DFT results

We ran r²SCAN on HSE06 geometries on an interstitial Pt atom in c-Si (charge +1, spin 1/2, about C2h symmetry, nucleus: Si with 4 Si at 2.32 to 2.60 Å and 1 Pt at 2.41 Å, 2.6 Å from the atom with the most spin, mean of 4 alike) (remark: probably depends on the cell's size) and found that its spin density integrated over the atom's Voronoi cell is 0.020 electrons.